Computed values

We ran PBE+D3(BJ) on 2H-tungsten diselenide in P63/mmc (under biaxial strain of -1.2% in the (0001) plane) and found that its static ε_r is 13.3. As measured, unstrained WSe2 (P63/mmc) has a static permittivity of 9 (along c). We ran DFT-PBE on gallium nitride (GaN) (+1.5% biaxial strain parallel to (0001), zero out-of-plane strain) and found that its static ε_r is 11.5. In the lab, unstrained GaN (hexagonal, P63mc) shows a static permittivity of 9 (298 K). When aluminum arsenide (AlAs) (under biaxial strain of -3% in the (110) plane) is calculated with DFT-PBEsol, the static ε_r is 11.3. Measurements on unstrained AlAs (zincblende, F-43m) find a static permittivity of 10.1 (298 K). When monoclinic MgCdZn2S4 in Cm is calculated with DFT-PBEsol, the static ε_r is 8.6. When rhombohedral GaAlN2 in R3m is calculated with DFT-PBEsol, the static ε_r is 9.3. When monoclinic Sc4InAlN6 in C2/m (uniaxially strained by -2% along [001]) is calculated with DFT-r2SCAN, the static ε_r is 42.4. When cubic potassium hexafluorosilicate in Fm-3m (uniaxially strained by +0.8% along [001]) is calculated with DFT-PBE, the static ε_r is 6.1. When anatase-type zirconia (uniaxially strained by -0.75% along [001]) is calculated with DFT-PBEsol, the static ε_r is 15.7. In experiments on unstrained ZrO2 (phase not stated), the static permittivity is 25 (approximate value). When tetragonal InGa2AlP4 in P-4m2 is calculated with DFT-PBEsol, the static ε_r is 12.6. We ran DFT-PBEsol on trigonal cadmium metaarsenate (CdAs2O6) in P-31m (under biaxial strain of -1.5% in the (0001) plane) and found that its static ε_r is 10.6. When CaGa2SnO6 in R-3 (at 3 GPa) is calculated with DFT-PBEsol, the static ε_r is 10.5. When cubic double perovskite barium yttrium tantalate (uniaxially strained by -1% along [110]) is calculated with DFT-PBE, the static ε_r is 59.7. In experiments on unstrained Ba2YTaO6 (Fm-3m), the static permittivity is 37.3 (ceramic, microwave frequency).